the gas-phase reaction SiF4(NH2Me) → SiF4 + MeNH2 was studied in a collision-limit estimate on PBE0-D3(BJ) (remark: not checked against measurements), where its log10 of an upper bound on the high-pressure rate constant in s⁻¹ (200 °C) equals 12.2.
the gas-phase reaction Cu(acac)(NMe3) → Cu(acac) + NMe3 (acac: acetylacetonato) was studied in a collision-limit estimate on ωB97M-V//PBE0-D3(BJ) (remark: not checked against measurements), where its log10 of an upper bound on the high-pressure rate constant in s⁻¹ (200 °C) equals 5.0, its log10 of an upper bound on the high-pressure rate constant in s⁻¹ (300 °C) equals 7.3 and its log10 of an upper bound on the high-pressure rate constant in s⁻¹ (400 °C) equals 9.0.
Within a collision-limit estimate on ωB97M(2)//PBE0-D3(BJ), the gas-phase reaction FeCpCl(CO)2 → FeCpCl(CO) + CO (remark: not checked against measurements; far from the other functionals; a ground state's spin is unsure) is found to have a log10 of an upper bound on the high-pressure rate constant in s⁻¹ (200 °C) of -5.5, a log10 of an upper bound on the high-pressure rate constant in s⁻¹ (300 °C) of -1.3 and a log10 of an upper bound on the high-pressure rate constant in s⁻¹ (400 °C) of 1.8.
the gas-phase reaction SeH(OiPr) → SeH + OiPr was studied in a collision-limit estimate on ωB97M-V//PBE0-D3(BJ) (remark: not checked against measurements), where its log10 of an upper bound on the high-pressure rate constant in s⁻¹ (200 °C) equals -5.9, its log10 of an upper bound on the high-pressure rate constant in s⁻¹ (300 °C) equals -1.8 and its log10 of an upper bound on the high-pressure rate constant in s⁻¹ (400 °C) equals 1.1.